PBE gives SnSi3Ge4 (space group Cm, monoclinic) (Cm-type order, 38% pairs of dissimilar atoms) an energy relative to the Cm order with 33% unlike pairs of -1.288 meV/atom.

r²SCAN predicts that thortveitite (scandium disilicate) (space group C2/m, monoclinic) has a mean distance from the Sc site to its 6 nearest neighbours of 2.131 Å.

LDA gives molybdenum trioxide (MoO3) (space group Ama2, orthorhombic) (using the CrO3 cell parameters) (remark: doubtful) a mean electron mass of 4.46 electron masses.

PBEsol predicts that In2AlP2As (space group P3m1, trigonal) has a volume of 24.5 Å³ per atom.